Fe₃O₄(1 1 0) surface (space group Imma), terminated by half a plane of Fe over Fe₂O₄ by r2SCAN meta-GGA => specific surface energy 1.2 J/m^2
luzonite-type In₀.₂₅Ga₀.₇₅N by r2SCAN meta-GGA => volume 12 Å³ per atom
HgMgP₄Si₂ (space group I-4), Si antisite on the Mg site (SiMg), defect formation energy minimized over growth conditions by r2SCAN with HSE06 band edges => ΔE_f(q = +2) with the Fermi energy at the VBM -1.17 eV, ΔE_f(q = +1) with the Fermi energy at the VBM 0.17 eV, ΔE_f(q = 0) with the Fermi energy at the VBM 1.83 eV, ΔE_f(q = -1) with the Fermi energy at the VBM 4.21 eV, ΔE_f(q = -2) with the Fermi energy at the VBM 6.54 eV
alpha-Ga₄GeO₈ (space group C2/m) by r2SCAN meta-GGA => formation energy -2.0 eV/atom
NaCl-type AmSb(1 1 1) surface, terminated by half a plane of Sb over Am by r2SCAN+rVV10 => magnetic moment within the atomic spheres of the uppermost Am atoms 6.38 Bohr magnetons
InTi4N3 (space group P63/mmc), In and Ti on each other's sites, charge: 0 by r2SCAN meta-GGA => formation energy of a close antisite pair 4.11 eV
Ba4Ga2O7 (space group P21/c), Ba vacancy, site 4e at 0.25 0.55 0.79 by r2SCAN with HSE06 band edges => ε(2+/1+) − E_v 0.18 eV, E_c − ε(2+/1+) 4.86 eV, ε(1-/2-) − E_v 1.39 eV, E_c − ε(1-/2-) 3.66 eV
tetragonal antiperovskite AsCr₃N, neutral As monovacancy (VAs), As-rich limit by r2SCAN meta-GGA (remark: ends as Cr on As's site beside a vacancy of Cr) => formation energy of the unrelaxed defect 3.28 eV, net moment change 3.4 Bohr magnetons
N₂OSrW (space group P1), Sr antisite on the W site (SrW), crystallographic site 1a located at 0.64, 0.62, 0.11 by HSE06 hybrid DFT (remark: further charges may be stable) => ε(0/1-) − E_v 0.57 eV, E_c − ε(0/1-) 0.84 eV, ε(1-/2-) − E_v 0.87 eV, E_c − ε(1-/2-) 0.54 eV, ε(2-/4-) − E_v 1.40 eV, E_c − ε(2-/4-) 0.01 eV
MgNa₆S₄ (space group P6₃mc), S-site N (NS), on the 2b lattice site, (x, y, z) = (1/3, 2/3, 0.06) by r2SCAN with HSE06 band edges => 300 K emission peak width (FWHM) for capture of a VBM hole by the -1 charge state 0.51 eV
NdS₂Tl (space group R-3m) by r2SCAN+rVV10 with HSE06 band edges => p-type pinning level above the valence band edge -0.23 eV, depth of the n-type pinning level below E_C 0.88 eV
Ba3Al2Ge4 (space group C2/m), Ge migration by the interstitial mechanism, path: the easiest that leads in all three directions by r2SCAN on a learned potential's paths => energy barrier for 3D migration 1.09 eV
Sr3Se2S (space group P-3m1), (10-10) surface, ending in Se (out of SrSe) over Sr (out of SrSe) and SrS, from the bulk band edges by r2SCAN+rVV10 => IP 6.7 eV
B2 RuV(1 0 0) surface (space group Pm-3m), terminated by half a plane of Ru over V by r2SCAN meta-GGA => magnetic moment within the atomic spheres of the uppermost V atoms 1.13 Bohr magnetons
β-Lu₂O₇Si₂, Si monovacancy (VSi) by r2SCAN with HSE06 band edges => number of unpaired spins in charge state +3 1, number of unpaired spins in charge state +2 0.00, number of unpaired spins in charge state +1 1, number of unpaired spins in charge state 0 0.00, number of unpaired spins in charge state -1 1, number of unpaired spins in charge state -2 0.00
Mg3HgO4 (space group Cmmm), O vacancy, site 4h at 0.22 0 0.5, in equilibrium with the phases into which the crystal would decompose by r2SCAN with HSE06 band edges (remark: further charges may be stable) => ΔE_f(q = +2) with the Fermi energy at the VBM -0.59 eV, ΔE_f(q = +1) with the Fermi energy at the VBM 0.59 eV, ΔE_f(q = 0) with the Fermi energy at the VBM 1.77 eV
CaZr(AsO4)2 (space group I-4m2), (332) surface, ending in O over O and 2 O, from the bulk band edges by r2SCAN meta-GGA => CBM depth below vacuum 3.0 eV
ErZn12 (space group I4/mmm), (110) surface, ending in half a plane of Zn over ErZn2 by r2SCAN meta-GGA => E_vac − E_F 4.2 eV
O₅S₂Sm₂Ti₂ (space group I4/mmm), O monovacancy (VO), Wyckoff site 8g, x = 0, y = 0.5, z = 0.1, growth conditions minimizing the defect's E_form by r2SCAN with HSE06 band edges (remark: further charges may be stable) => formation energy with the Fermi level at midgap 0.23 eV
cubic Y2O3 (space group Ia-3), Ca on Y's site next to a vacancy of O by r2SCAN meta-GGA => energy of the lowest-lying structure found with net charge +1 and pair distance 4.19 Å, referenced to the closest pair 0.44 eV, energy of the lowest-lying structure found with net charge +1 and pair distance 4.33 Å, referenced to the closest pair 0.35 eV, energy of the lowest-lying structure found with net charge +1 and pair distance 4.72 Å, referenced to the closest pair 0.36 eV
Au₂F₈Mg(0 0 1) surface (space group P2₁/c), terminated by F over F and Au, from the bulk band edges by r2SCAN meta-GGA => IP 9.4 eV
BeCd₄S₅ (space group I-4), S-site F (FS), Wyckoff site 8g, x = 0.08, y = 0.82, z = 0.79, growth conditions minimizing the defect's E_form by r2SCAN with HSE06 band edges (remark: further charges may be stable) => formation energy with the Fermi level at midgap 1.21 eV
4H-SiC (space group P63mc), O on C's site, site 2b at 1/3 2/3 0.44 by DD-RSH-CAM (remark: further charges may be stable) => ε(2+/1+) − E_v 2.18 eV, E_c − ε(2+/1+) 1.18 eV, ε(1+/0) − E_v 2.64 eV, E_c − ε(1+/0) 0.72 eV
AlRu₃Sc₄(10-11) surface (space group R-3m), terminated by half a plane of Al over Sc by r2SCAN meta-GGA => specific surface energy 1.7 J/m^2